CuPuBr6 (C2/m) | r2SCAN+rVV10 | mean electron mass: 4.10 m_e
C10H12Cl2CuO6 (C2/c) | DFT-HSE06 | sizes of the largest moments within atomic spheres (Cu): 0.80 μB